Simulation summary

Sc2ZrN3 (P-3m1), (10-10) surface, 8.3 Å film by r2SCAN+SOC (remark: doubtful: it includes the strain energy of another functional's geometry) -> surface energy σ 2.89 J/m^2
InAlS2 (Pnma), neutral S vacancy (3-fold site), 32-atom cell by B3LYP -> theoretical largest energy gap near the Fermi level 1.428 eV, theoretical E_gap (HOMO-LUMO) 1.428 eV